{"formula": "chlorine-terminated Ge(111) surface", "case": "reaction SiCl2(g) + Cl* → SiCl3* (insertion in a surface bond) at a surface Ge atom, surface cell area 1.25 nm²", "xc": "transition-state theory on rev-vdW-DF2//r2SCAN+rVV10", "remark": "not checked against measurements", "log10 of the reaction rate per free site in s⁻¹ from the gas at 1 Torr and 300 °C": -1.9, "log10 of the reaction rate per free site in s⁻¹ from the gas at 1 Torr and 400 °C": -1.4, "log10 of the reaction rate per free site in s⁻¹ from the gas at 1 Torr and 500 °C": -1.1, "log10 of the rate constant in s⁻¹ from the adsorbed state at 300 °C": 7.0, "log10 of the rate constant in s⁻¹ from the adsorbed state at 400 °C": 7.6, "log10 of the rate constant in s⁻¹ from the adsorbed state at 500 °C": 8.0}
{"formula": "α-cristobalite SiO2(101) with 4.9 single silanols per nm²", "case": "etch step (*CH2)2(*O)SiF + H(g) → (*CH2)(*O)SiHF + *CH2• (H• breaking the Si-C back bond, from the Si side; CH2 in place of two of the site's O neighbours), 1.63 nm² cell", "xc": "transition-state theory on ωB97M-V//r2SCAN+rVV10 with a CCSD(T) cluster correction", "remark": "this method missed its lab check on barriers; semilocal DFT tends to lower or remove radicals' barriers", "log10 of the reaction rate per free site (s⁻¹) from the gas at 1 Torr and 25 °C": -12.1, "log10 of the reaction rate per free site (s⁻¹) from the gas at 1 Torr and 250 °C": -4.9, "log10 of the reaction rate per free site (s⁻¹) from the gas at 1 Torr and 600 °C": -1.2}
{"formula": "bare anatase TiO2(101) surface", "case": "ligand transfer O* + SOCl2 → O-SOCl* + Cl*, which hands Cl to a top Ti atom (originally bonded to 5 O), surface unit cell of 1.55 nm²", "xc": "transition-state theory on rev-vdW-DF2//r2SCAN+rVV10", "remark": "not checked against measurements", "log10 of the reaction rate per free site (s⁻¹) from the gas at 1 Torr and 150 °C": 2.6, "log10 of the reaction rate per free site (s⁻¹) from the gas at 1 Torr and 250 °C": 2.2, "log10 of the reaction rate per free site (s⁻¹) from the gas at 1 Torr and 350 °C": 1.9, "log10 of the rate constant (s⁻¹) from the adsorbed state at 150 °C": 7.4, "log10 of the rate constant (s⁻¹) from the adsorbed state at 250 °C": 8.3, "log10 of the rate constant (s⁻¹) from the adsorbed state at 350 °C": 9.0}
{"formula": "clean Cu(110)", "case": "etch step CH3Cl(g) → CH3 (on 2 Cu) + Cl (on 2 Cu) (CH3Cl breaking its C-Cl bond), surface unit cell of 1.08 nm²", "xc": "transition-state theory on RPBE//r2SCAN+rVV10", "remark": "not checked against measurements; a structure isn't fully relaxed", "log10 of the reaction rate per free site (s⁻¹) from the gas at 1 Torr and 25 °C": -15.1, "log10 of the reaction rate per free site (s⁻¹) from the gas at 1 Torr and 250 °C": -7.5, "log10 of the reaction rate per free site (s⁻¹) from the gas at 1 Torr and 600 °C": -3.2}
{"formula": "Cl-covered Si(001)-2×1", "case": "reaction H(g) + Cl* → HCl(g) (abstraction by a radical) at a surface Ge atom next to Si, surface cell area 2.36 nm²", "xc": "transition-state theory on HSE06-D3(BJ)//r2SCAN+rVV10 with a ωB97M-V cluster correction", "remark": "r2SCAN+rVV10 missed its lab check on barriers", "log10 of the reaction rate per free site in s⁻¹ from the gas at 1 Torr and 400 °C": 4.0, "log10 of the reaction rate per free site in s⁻¹ from the gas at 1 Torr and 600 °C": 4.5, "log10 of the reaction rate per free site in s⁻¹ from the gas at 1 Torr and 800 °C": 4.8, "log10 of the reaction rate per free site in s⁻¹ from the gas at 1 Torr and 1000 °C": 5.0}
{"formula": "H-covered GaP(001)-2×2", "case": "reaction Zn(CH3)2(g) + H* → ZnCH3* + CH4(g) (exchange with a surface group; the molecule's C atom bonds to the surface group's H atom, and the rest of the molecule stays on the surface) at a surface P atom, one H on each dimer, 1.18 nm² cell", "xc": "transition-state theory on rev-vdW-DF2//r2SCAN+rVV10", "remark": "not checked against measurements", "log10 of the reaction rate per free site in s⁻¹ from the gas at 1 Torr and 400 °C": -2.6, "log10 of the reaction rate per free site in s⁻¹ from the gas at 1 Torr and 550 °C": -1.8, "log10 of the reaction rate per free site in s⁻¹ from the gas at 1 Torr and 700 °C": -1.2, "log10 of the rate constant in s⁻¹ from the adsorbed state at 400 °C": 5.8, "log10 of the rate constant in s⁻¹ from the adsorbed state at 550 °C": 7.0, "log10 of the rate constant in s⁻¹ from the adsorbed state at 700 °C": 7.8}
{"formula": "Cl-covered Si(001)-2×1, strained by +3.0% in its plane", "case": "reaction H(g) + Cl* → HCl(g) (abstraction by a radical) at a surface Si atom, surface cell area 2.51 nm²", "xc": "transition-state theory on rev-vdW-DF2//r2SCAN+rVV10", "remark": "r2SCAN+rVV10 missed its lab check on barriers", "log10 of the reaction rate per free site in s⁻¹ from the gas at 1 Torr and 400 °C": 5.4, "log10 of the reaction rate per free site in s⁻¹ from the gas at 1 Torr and 600 °C": 5.6}
{"formula": "2×1-reconstructed clean Ge(001)", "case": "reaction SiH3CH3(g) → SiH2CH3* + H* (dissociative adsorption; SiH2CH3 goes to the Ga atom and H to the Ge atom) at the two atoms of one dimer (bare Ge and bare Ga), surface cell area 2.56 nm²", "xc": "transition-state theory on RPBE//r2SCAN+rVV10", "remark": "r2SCAN+rVV10 missed its lab check on barriers; one fragment hasn't reached its own site", "log10 of the reaction rate per free site in s⁻¹ from the gas at 1 Torr and 300 °C": -6.6, "log10 of the reaction rate per free site in s⁻¹ from the gas at 1 Torr and 400 °C": -5.3, "log10 of the reaction rate per free site in s⁻¹ from the gas at 1 Torr and 500 °C": -4.3}